First-principles data

With r2SCAN on HSE06 geometries, we obtain for a defect pair of Zn-site Cu and O-site N in ZnO (zinc monoxide) (charge -1, spin 1/2, about C3v symmetry) a net spin magnetization summed over all Cu sites of 0.60 electrons, a net spin magnetization summed over all N sites of 0.23 electrons, a net spin magnetization summed over all O sites of 0.13 electrons and a net spin magnetization summed over all Zn sites of 0.04 electrons.
Calculations on the etch step (*O)2SiF2 + Cl2(g) → (*O)SiClF2 + *OCl (Cl2 breaking the Si-O back bond; once the site has reacted with 1 HF) on fluorine-covered α-cristobalite SiO2(101) at 4.9 F atoms/nm² (1.63 nm² cell) with HSE06-D3(BJ)//r2SCAN+rVV10 with a CCSD(T) cluster correction (remark: r2SCAN+rVV10 missed its lab check on barriers; a higher saddle may lie on the way; a lower path may exist) yield an activation energy from the adsorbed state of 3.34 eV, a relative TS energy (separated reactants = 0) of 3.07 eV, a reverse activation barrier of 1.89 eV and an overall activation barrier ΔE‡ (largest uphill difference between any state and a subsequent one) of 3.34 eV.